DFT results

[r2SCAN+rVV10] hydroxylated α-cristobalite SiO2(101) with 4.9 single silanols per nm², reaction O-Mn(C5H5)* + H2S → O-Mn(SH)* + CpH (co-reactant's ligand exchange; following O-H* + MnCp2 → O-Mn(C5H5)* + CpH; the grafted Mn is bonded to one O and one OH of the surface), surface supercell of 1.63 nm² (remark: not checked against measurements; the reference surface isn't in its lowest form; the reference surface relaxed to a lower form): precursor-state adsorption energy before reaction (negative = bound) = -0.53 eV, energy of the separated products relative to the separated reactants = -0.10 eV, energy change from separated reactants to products still adsorbed on the surface = -0.92 eV, energy cost of desorbing the gaseous product from the surface = 0.82 eV
[ωB97M-V//r2SCAN+rVV10] Ge(111), with one H on each top Ge atom, reaction Ge-H* + ZnEt2 → Ge-ZnEt* + C2H6 (ligand exchange on a hydrogen-ended surface), 1.25 nm² cell (remark: not checked against measurements): precursor-state adsorption energy before reaction (negative = bound) = -0.45 eV, energy of the separated products relative to the separated reactants = -1.24 eV, energy change from separated reactants to products still adsorbed on the surface = -1.49 eV, energy cost of desorbing the gaseous product from the surface = 0.25 eV